Computed values

compound	system	theory	remark	result
BPSG oxide with atomic ratios B/Si = 3/14 and P/Si = 2/14 (simulation cell Si28B6P4O75)	reaction P-O + HCl → P-Cl + H-O of one molecule with one P-O bond, at a representative 1.56 Å P–O bond, attacked P coordinated by 4 O, leaving O by 1 P and 1 Si, P–O–Si angle 138°	r2SCAN+rVV10	the glass is a bond-switching model; rough, as the saddle's unstable mode wasn't resolved	zero-point correction to the transition-state energy (relative to the free gas and the empty glass) 0.08 eV
a-SiO2 surface at a coverage of 4.1 F nm⁻²	etch step (*O)SiF3 + HF(g) + NH3(g) → *OH + NH3(g) + SiF4(g) (HF breaking the last Si-O back bond, with NH3 as the proton's relay; once the site has reacted with 2 HF), scission of the 1.60 Å bond at the Si with starting bonds Si-F 1.56, 1.57, 1.57 Å and Si-O 1.60 Å, in-plane cell area 1.45 nm²	r2SCAN+rVV10	one patch of a glass that a learned potential made; one site of one small amorphous model; the saddle covers only a later part of the step; the surface is metastable, as it has a lower form	zero-point correction to the transition-state energy (relative to the separated reactants) 0.17 eV
amorphous In2O3	reaction In-O + NH3 → In-NH2 + H-O of one molecule with one In-O bond, at one 2.24 Å bond picked as typical, with the attacked In bonded to 6 O, and the leaving O to 4 In at angles of 99°, 100° and 103° to the bond	r2SCAN+rVV10	a learned potential made the glass; other bonds change too; rough, as the saddle's unstable mode wasn't resolved; the attacked bond doesn't fully break; includes a lasting rearrangement of the glass	zero-point correction to the transition-state energy (relative to the free gas and the empty glass) 0.06 eV
amorphous-phase LaAlO3	reaction Al-O + H2O → Al-OH + H-O of one molecule with one Al-O bond, for one 1.71 Å Al–O bond chosen for a low-energy transition state, attacked Al bonded to 4 O, leaving O bonded to 1 Al and 2 La at 128° and 130° to that bond	r2SCAN+rVV10	a learned potential made the glass; other bonds change too; rough, as the saddle's unstable mode wasn't resolved; the attacked bond doesn't fully break; includes a lasting rearrangement of the glass	zero-point correction to the transition-state energy (relative to the free gas and the empty glass) 0.09 eV
amorphous Hf2Si2O5N2	reaction Si-N + H2 → Si-H + H-N of one molecule with one Si-N bond, at one 1.71 Å bond picked for a low transition state, with the attacked Si bonded to 2 O and 2 N, and the leaving N to 1 Si and 3 Hf at angles of 84°, 123° and 134° to the bond	r2SCAN+rVV10	a learned potential made the glass; other bonds change too; rough, as the saddle's unstable mode wasn't resolved; the attacked bond doesn't fully break; a higher saddle may lie on the way	zero-point correction to the transition-state energy (relative to the free gas and the empty glass) 0.18 eV
amorphous-phase SrTiO3	reaction Ti-O + NH3 → Ti-NH2 + H-O of one molecule with one Ti-O bond, at one 1.92 Å bond picked as typical, with the attacked Ti bonded to 5 O, and the leaving O to 3 Ti and 2 Sr at angles of 84°, 92°, 102° and 114° to the bond	r2SCAN+rVV10	a learned potential made the glass; other bonds change too; the attacked bond doesn't fully break	zero-point correction to the transition-state energy (relative to the free gas and the empty glass) -0.01 eV; zero-point correction to the reaction energy (from the free gas and the empty glass) 0.06 eV